GaBrI2 in C2/m, at 4.5 GPa | HISS+SOC | calculated E$_g$^dir 3.413 eV
orthorhombic RuTa$_5$ in #65 | DFT (PBEsol) (remark: without LO-TO splitting) | top zone-centre optical mode 201 cm-1
cubic AgAuZr$_6$ in #200 | DFT (PBEsol) | electronic density of states near the Fermi level (within about 0.2 eV) 1.211 states/eV per atom | Voigt–Reuss–Hill shear modulus 51.14 GPa | Young's modulus (Voigt–Reuss–Hill average) 134.5 GPa | C$_{11}$ 221.8 GPa | C$_{12}$ 70.29 GPa | C$_{44}$ 39.12 GPa
monoclinic In$_3$SiCN$_3$ in #6 | PET-OMat-S (machine-learned potential) | frequency of the lowest Γ-point optical mode (negative values denote imaginary frequencies) 89.27 cm-1
Ru2AlSi in Fm-3m | DFT-LDA | electronic density of states near the Fermi level (within about 0.2 eV) 0.436 states/eV per atom | ⟨v$_F$⟩ 6.036 10⁵ m/s
rhombohedral ordered Mg$_{0.2}$Cd$_{0.8}$Te in #160, uniaxially strained by +2.25% along [1$\bar{1}$00] | DFT (r2SCAN) | mean atomic volume 35.2 Å³ per atom
trigonal ordered PbHg$_2$S$_{0.5}$Te$_{2.5}$ in #156, at the lattice parameters of Cd$_2$Hg$_4$STe$_5$ | DFT (r2SCAN) | frequency of the lowest Γ-point optical mode (negative values denote imaginary frequencies) -29.24 cm-1
Cu2HgPbS4 in I-42m | r2SCAN+rVV10 | mean atomic volume 21.9 Å³ per atom
rhombohedral Y$_2$TeH$_4$ in #166 | r2SCAN+D3(BJ) | heat of formation -1.01 eV/atom
chalcopyrite BeSiAs$_2$ | DFT (r2SCAN) | mean atomic volume 18.9 Å³ per atom
hexagonal AlNb$_4$C$_2$P in #187 | DFT (r2SCAN) | theoretical density 6.648 g/cm³ | mean NN distance 2.327 Å | unit cell dimension a 3.211 Å | c 12.69 Å | average Al-site bond length (6 nearest neighbors) 2.877 Å
monoclinic ordered Sr$_2$PCl$_{0.5}$Br$_{0.5}$ in #10 | GAM (remark: doubtful) | hole effective mass (harmonic mean over directions) 0.996 mₑ
tetragonal BaTiN₂ in I-42d, 20 GPa | DFT (r2SCAN) (remark: without LO-TO splitting) | top zone-centre optical mode 932 cm-1
rhombohedral SnMgCl$_6$ in #148 | PET-MAD-S 1.6 (machine-learned potential) | bulk modulus 31 GPa
Zn3Al2S5Se in R3 | r2SCAN+D3(BJ) | conduction-band effective mass 0.23 mₑ
cubic TlI in #225 | optB88-vdW (remark: without LO-TO splitting) | top zone-centre optical mode 53 cm-1 [experiment: TlI (CsCl type, Pm-3m): zone-centre TO phonon 52 cm⁻¹]